First-principles data

Q: What does rev-vdW-DF2 on r2SCAN+rVV10 geometries give for single scandium adatom on suspended monolayer PtS$_{2}$ (1T polytype) without defects (remark: not checked against measurements)?
A: The through-sheet diffusion barrier from the deepest site is 2.10 eV.